Computed values

monoclinic Ga3NiSr3 [C2/m, No. 12]; r²SCAN; electron occupation of the 3d subshell per nickel atom 9.0; occupied Ni 3d band centre relative to EF -1.63 eV; electron occupation of the 4s subshell per gallium atom 1.5; occupied Ga 4s band centre relative to EF -5.91 eV; electron occupation of the 4p subshell per gallium atom 2.7; occupied Ga 4p band centre relative to EF -1.60 eV
La6Pd2Al [Immm]; r²SCAN; calculated bandgap 0.0 eV